{"formula": "amorphous Al2O3 surface with an OH density of 7.2 nm⁻²", "case": "reaction O-H* + HfCpCl3 → O-Hf(C5H5)Cl2* + HCl (HfCpCl3 = trichloro(cyclopentadienyl)hafnium), slab cell with a surface area of 1.11 nm²", "xc": "HSE06-D3(BJ)//r2SCAN+rVV10", "remark": "r2SCAN+rVV10 missed its lab check on barriers; a higher saddle may lie on the way; a lower path may exist; one patch of a glass that a learned potential made; other bonds change too; the slab has a lower form", "transition-state energy (relative to the separated reactants) [eV]": -1.03}
{"formula": "amorphous SiO2 surface with an OH density of 4.1 nm⁻²", "case": "reaction O-[C3H9Si]* + InMe3 → O-InMe2* + [C3H9Si]Me (InMe3 = trimethylindium) at a full inhibitor layer of (dimethylamino)trimethylsilane (bound by SiMe3(NMe2) + H* → SiC3H9* + C2H7N; 2.8 per nm²), less one molecule per cell,, slab cell with a surface area of 1.45 nm²", "xc": "optB88-vdW//r2SCAN+rVV10", "remark": "not checked against measurements; one patch of a glass that a learned potential made; the slab has a lower form", "transition-state energy (relative to the separated reactants) [eV]": 1.45, "activation barrier (from the adsorbed state) [eV]": 2.21, "reaction energy (from the separated reactants to the adsorbed products) [eV]": -0.52, "reaction energy (from the separated reactants to the separated products) [eV]": 0.25}
{"formula": "clean Cu(111)", "case": "reaction Ru(tmm)(CO)3 → Ru(tmm)(CO)2* + CO* (Ru(tmm)(CO)3 = tricarbonyl(trimethylenemethane)ruthenium) at a full inhibitor layer of CF3COOH (bound by CF3COOH → C2O2F3* + ½ H2; 6.1 per nm²), slab cell with a surface area of 1.48 nm²", "xc": "rev-vdW-DF2//r2SCAN+rVV10", "remark": "not checked against measurements; a surface atom is drawn up, over an unknown barrier; an unconfirmed saddle", "transition-state energy (relative to the separated reactants) [eV]": 1.84, "activation barrier (from the adsorbed state) [eV]": 2.10, "shift of the transition-state energy by the inhibitor (inhibited less uninhibited surface, each at its best site) [eV]": 1.90}
{"formula": "a-Si3N4 slab terminated by NH2 (4.3 nm⁻²) and NH (4.3 nm⁻²)", "case": "reaction [C6H4N3]* + Mo(CO)6 → [C6H4N3]Mo(CO)5* + CO at a full inhibitor layer of benzotriazole (bound by benzotriazole + NH2* → C6H4N3* + NH3; 3.4 per nm²), slab cell with a surface area of 1.16 nm²", "xc": "ωB97M-V//r2SCAN+rVV10", "remark": "not checked against measurements; its edge-sharing tetrahedra may be unusually reactive; one patch of a glass that a learned potential made; other bonds change too; the slab has a lower form", "transition-state energy (relative to the separated reactants) [eV]": 0.93, "activation barrier (from the adsorbed state) [eV]": 1.63, "reaction energy (from the separated reactants to the adsorbed products) [eV]": 0.41, "reaction energy (from the separated reactants to the separated products) [eV]": 0.43}
{"formula": "clean W(110)", "case": "reaction Hf(NMe2)4 → C8H23HfN4* + H* (by C-H scission; Hf(NMe2)4 = tetrakis(dimethylamido)hafnium) at a full inhibitor layer of HCOOH (bound by HCOOH → CHO2* + ½ H2; 7.4 per nm²), slab cell with a surface area of 1.48 nm²", "xc": "optB88-vdW//r2SCAN+rVV10", "remark": "not checked against measurements; the inhibitors move aside, over an unknown barrier", "transition-state energy (relative to the separated reactants) [eV]": -0.03, "activation barrier (from the adsorbed state) [eV]": 1.26, "shift of the transition-state energy by the inhibitor (inhibited less uninhibited surface, each at its best site) [eV]": 2.90, "reaction energy (from the separated reactants to the adsorbed products) [eV]": -1.01}
{"formula": "clean Ru(0001)", "case": "reaction [C4H9S]* + HfCpCl3 → Cl* + [C4H9S]Hf(C5H5)Cl2 (HfCpCl3 = trichloro(cyclopentadienyl)hafnium) at a full inhibitor layer of butanethiol (bound by BuSH → C4H9S* + ½ H2; 5.7 per nm²), slab cell with a surface area of 1.57 nm²", "xc": "optB88-vdW//r2SCAN+rVV10", "remark": "not checked against measurements; from a constrained structure, not a true saddle", "transition-state energy (relative to the separated reactants) [eV]": 4.01, "activation barrier (from the adsorbed state) [eV]": 4.66}
{"formula": "amorphous HfO2 with 6.7 OH per nm²", "case": "reaction O-H* + HfCp(NMe2)3 → O-Hf(C5H5)(NMe2)2* + HNMe2 (HfCp(NMe2)3 = (cyclopentadienyl)tris(dimethylamido)hafnium) at a full inhibitor layer of butylamine (bound by BuNH2 + OH* → C4H10N* + H2O; 4.2 per nm²), less one molecule per cell,, 1.19 nm² cell", "xc": "rev-vdW-DF2//r2SCAN+rVV10", "remark": "not checked against measurements; a surface atom is drawn up, over an unknown barrier; one patch of a glass that a learned potential made; the top may be a constrained point on the way into the layer", "transition-state energy (relative to the separated reactants) [eV]": 0.70, "shift of the transition-state energy by the inhibitor (inhibited less uninhibited surface, each at its best site) [eV]": 2.11}
{"formula": "clean Mo(110)", "case": "reaction Ru(tmm)(CO)3 → C7H5O3Ru* + H* (by C-H scission; Ru(tmm)(CO)3 = tricarbonyl(trimethylenemethane)ruthenium) at a full inhibitor layer of bis(dimethylamino)dimethylsilane (bound by SiMe2(NMe2)2 → SiC6H17N2* + ½ H2; 2.0 per nm²), slab cell with a surface area of 1.54 nm²", "xc": "rev-vdW-DF2//r2SCAN+rVV10", "remark": "not checked against measurements; an unconfirmed saddle; the inhibitors move aside, over an unknown barrier", "transition-state energy (relative to the separated reactants) [eV]": -0.28, "shift of the transition-state energy by the inhibitor (inhibited less uninhibited surface, each at its best site) [eV]": 4.33}
{"formula": "hydroxylated monoclinic ZrO2(-111), with 4.5 bridging OH per nm²", "case": "reaction Ru(tmm)(CO)3 → Ru(tmm)(CO)2* + CO (Ru(tmm)(CO)3 = tricarbonyl(trimethylenemethane)ruthenium) at a full inhibitor layer of (dimethylamino)trimethylsilane (bound by SiMe3(NMe2) + H* → SiC3H9* + C2H7N; 3.0 per nm²), less one molecule per cell,, 1.33 nm² cell", "xc": "HSE06-D3(BJ)//r2SCAN+rVV10", "remark": "not checked against measurements; an unconfirmed saddle", "transition-state energy (relative to the separated reactants) [eV]": 0.99, "activation barrier (from the adsorbed state) [eV]": 1.86, "shift of the transition-state energy by the inhibitor (inhibited less uninhibited surface, each at its best site) [eV]": 0.28}
{"formula": "amorphous TiO2 surface with an OH density of 4.1 nm⁻²", "case": "reaction O-H* + Ru(tmm)(CO)3 → O-Ru(CO)3(tmm·H)* (Ru(tmm)(CO)3 = tricarbonyl(trimethylenemethane)ruthenium) at a full inhibitor layer of ethanol (bound by EtOH + OH* → C2H5O* + H2O; 4.1 per nm²), less one molecule per cell,, slab cell with a surface area of 1.46 nm²", "xc": "optB88-vdW//r2SCAN+rVV10", "remark": "not checked against measurements; one patch of a glass that a learned potential made", "transition-state energy (relative to the separated reactants) [eV]": 0.61, "activation barrier (from the adsorbed state) [eV]": 1.41, "shift of the transition-state energy by the inhibitor (inhibited less uninhibited surface, each at its best site) [eV]": 0.51, "reaction energy (from the separated reactants to the adsorbed products) [eV]": -0.63}
{"formula": "clean Co(0001)", "case": "reaction Ru(tmm)(CO)3 → C7H5O3Ru* + H* (by C-H scission; Ru(tmm)(CO)3 = tricarbonyl(trimethylenemethane)ruthenium) at a full inhibitor layer of 3-hexyne (bound by hexyne → C6H9* + ½ H2; 3.4 per nm²), less one molecule per cell,, slab cell with a surface area of 1.47 nm²", "xc": "optB88-vdW//r2SCAN+rVV10", "remark": "not checked against measurements; an unconfirmed saddle; the reference layer relaxed to a lower form", "transition-state energy (relative to the separated reactants) [eV]": 0.09, "activation barrier (from the adsorbed state) [eV]": 0.80, "shift of the transition-state energy by the inhibitor (inhibited less uninhibited surface, each at its best site) [eV]": 2.06}
{"formula": "TiN(111) terminated by a full O overlayer where the next N plane would sit, with one H per three O", "case": "reaction O-[C5H13O2Si]* + Hf(NMe2)4 → O-Hf(NMe2)3* + [C5H13O2Si]NMe2 (Hf(NMe2)4 = tetrakis(dimethylamido)hafnium) at a full inhibitor layer of trimethoxy(propyl)silane (bound by Si(nPr)(OMe)3 + H* → SiC5H13O2* + CH4O; 1.8 per nm²), slab cell with a surface area of 1.62 nm²", "xc": "rev-vdW-DF2//r2SCAN+rVV10", "remark": "not checked against measurements; from a constrained structure, not a true saddle; other bonds change too", "transition-state energy (relative to the separated reactants) [eV]": 3.82, "activation barrier (from the adsorbed state) [eV]": 4.62}